Formula, Symmetry, Method, Wavelength of the dip in reflectivity [nm], Reflectance at the dip minimum [%]
Hf₄N₃, I4/mmm, r²SCAN, 450, 42
Y6GaP2Se3, C2/m, r²SCAN, 540, 24
cubic CoSe2, Pa-3, r²SCAN, 400, 36
HfCoNiSn, F4̄3m, r²SCAN, 620, 40
AlGe, Cm, r²SCAN, 580, 47
Yb₃Ge₈, P1̄, r²SCAN, 740, 48
RhCuGa₄, I4₁/amd, r²SCAN, 420, 53
ScMg₃Zn₈, P3m1, r²SCAN, 620, 66
Ba₃Cu₂, P3̄m1, r²SCAN, 530, 21
Hf₄ZnC₂Bi, P6̄m2, r²SCAN, 400, 37
BaNb₂As₂, I4/mmm, r²SCAN, 600, 36
CaYGa₃, Cmcm, r²SCAN, 470, 38